Calculated properties

According to ωB97X-D3(BJ), the product complex of the gas-phase ligand exchange Rh(Me-amd)(CO)2 + Al(CH3)3 → Rh(CH3)(CO)2 + Al(Me-amd)(CH3)2 (singlet; Me-amd: N,N'-dimethylacetamidinate) has a length of the Rh–N bond that is cleaved in the reaction of 2.08 Å, a Mayer bond order (MBO) of the Rh–N bond cleaved during the reaction of 0.40, a length of the Al–C bond that is cleaved in the reaction of 3.05 Å, a Mayer bond order (MBO) of the Al–C bond cleaved during the reaction of 0.05, a d(Rh–C) for the bond formed by the reaction of 2.08 Å and a Rh–C Mayer BO (bond made in the reaction) of 0.95.